Calculated properties

Within DFT (PBEsol), a (001)-oriented surface of cubic CdSe (cadmium(II) selenide) (Fm$\bar{3}$m) (14.3 Å film) is found to have an E$_{vac}$ − E$_{F}$ of 5.11 eV.

A (010)-oriented surface of orthorhombic W$_{4}$Mo (Fmmm) (6.8 Å film) was studied in DFT (PBE), where its E$_{vac}$ − E$_{F}$ equals 4.83 eV.

Within DFT (PBE), a (010)-oriented surface of orthorhombic Zr$_{2}$NbN$_{3}$ (Immm) (4.5 Å film) is found to have an E$_{vac}$ − E$_{F}$ of 2.63 eV.

A (100)-oriented surface of monoclinic TiW$_{2}$ (C2/m) (11.8 Å film) was studied in DFT (r2SCAN), where its E$_{vac}$ − E$_{F}$ equals 3.75 eV.